Calculated properties

| crystal | case | functional | remark | result |
|---|---|---|---|---|
| dissociation of Al(N(CH₃)₂)3F* into Al(N(CH₃)₂)2F* and N(CH₃)₂* on Al/Ir-terminated IrAl(110) | - | RPBE//rev-vdW-DF2 | - | Ea from the adsorbed reactant 0.26 eV |
| I–Si bond cleavage in adsorbed SiI on Mo(321), leaving I* and Si* | - | rev-vdW-DF2 | this method missed its lab check; the saddle is mainly another motion than the bond's breaking | Ea from the adsorbed reactant 0.10 eV |
| CH₂C(O)CHC(CH₂)O* dissociation to CH₂C(O)CHC(CH)O* + H* on CO/Ru(0001) with 3.9 CO species/nm² | 1.02 nm² of surface per periodic cell | RPBE//rev-vdW-DF2 | - | Ea from the adsorbed reactant 0.95 eV; activation energy of the reverse reaction from the separately adsorbed products 0.72 eV; change in transition-state energy from the clean surface, with both energies relative to the gas 0.72 eV |
| the reaction CF3C(O)2CHC(CF3)O* → CHC(CF3)O* + CF3C(O)O* on Ir(111) | - | optB88-vdW//rev-vdW-DF2 | the same calculation in rev-vdW-DF2 missed its lab check | Ea from the adsorbed reactant 0.16 eV |
| CH₃C(CH)CH(ads) → CH₂C(CH)CH(ads) + H(ads) on hexagonal MoSi₂(101̄1) (Si termination) | - | optB88-vdW//rev-vdW-DF2 | the same calculation in rev-vdW-DF2 missed its lab check | Ea from the adsorbed reactant 1.07 eV |
| the reaction SiBrI* → SiBr* + I* on Si/Ti-terminated C54-TiSi2(131) (axes a < b < c) | - | r2SCAN+rVV10//rev-vdW-DF2 | the same calculation in rev-vdW-DF2 missed its lab check; a bond is so stretched that an adsorbate may be little more than its pieces; a lower path, on which other bonds change too, may exist; the barrier may be far too high, as the path may not begin at the reactant's lowest pose; the path may not begin at the reactant's pose | Ea from the adsorbed reactant 1.33 eV |
| loss of one F atom from adsorbed BHF to the Rh(211) surface, leaving BH* and F* | - | RPBE//rev-vdW-DF2 | a lower path, on which other bonds change too, may exist | Ea from the adsorbed reactant 1.01 eV |
| loss of one H atom from adsorbed CH₃N(CH₂)CH₂ to the Ni(111) surface, leaving CH₃N(CH)CH₂* and H* | - | rev-vdW-DF2 | this method missed its lab check | Ea from the adsorbed reactant 0.53 eV |